We ran an optimally tuned hybrid (PBE-based) on rubidium telluride (space group P63/mmc, #194) and found that its tuned short-range exact-exchange mixing parameter is 40.6 % and its position variance ⟨r²⟩ − ⟨r⟩² of the tuning Wannier function is 3.20 Å².

We ran GGA-PBE on WMo4B3 (space group I4/mcm, #140) and found that its V/N is 11.9 Å3/atom.

We ran r²SCAN on EuNi2Ge2 (space group I4/mmm, #139) and found that its highest magnetic moment on any atom is 6.71 μB, its μ_0M_s is 0.00 T, its absolute spin polarisation at the Fermi level is 0.0 % and its FM stabilisation energy against the most favourable competing order is -14 meV per magnetic atom.

We ran r2SCAN+U on CsCo2F7 (space group P2/c, #13) and found that its calculated band gap is 2.47 eV.

When PdSn3 (space group Cmce, #64) is calculated with r²SCAN, the theoretical density is 8.36 g/cc, the energy above the lowest-energy combination of other phases is 50 meV per atom, the crystal binding energy relative to isolated atoms is 3.67 eV per atom and the density of states at the Fermi level is 0.38 per eV per atom.

We ran r²SCAN on CsAg2F7 (space group Pmc21, #26) and found that its V/N is 18.0 Å3/atom.

We ran HSEsol on LuCu2ScS4 (space group P2/m, #10) and found that its calculated minimum direct band gap is 2.42 eV, its theoretical density is 5.28 g/cc and its energy above the lowest-energy combination of other phases is -2 meV per atom.

We ran GGA-PBE on YRe4B4 (space group P42/n) and found that its theoretical density is 12.49 g/cc, its crystal binding energy relative to isolated atoms is 7.10 eV per atom and its density of states at the Fermi level is 0.43 per eV per atom.

When Ba2PdPt2B2 (space group C2/m, #12) is calculated with r²SCAN, the calculated band gap is 0.00 eV.

We ran r²SCAN on LaPtAl (space group P-62m) and found that its net spin moment is 0.00 μB/atom.

When TaNbReB (space group Amm2) (wavelength: 633, thickness: 10) is calculated with r²SCAN, the reflectance R at λ = 633 nm is 55 %, the plasmonic FOM (−Re ε/Im ε) at 633 nm is 0.00, the L* is 78, the a* (+ red, − green) is 1, the CIE b* is 1 and the chroma C* is 2.

When K2Li3Mn4O10 (space group P1, #1) is calculated with r2SCAN+U, the highest magnetic moment on any atom is 3.31 μB, the μ_0M_s is 0.00 T and the FM stabilisation energy against the most favourable competing order is -1.6 meV per magnetic atom.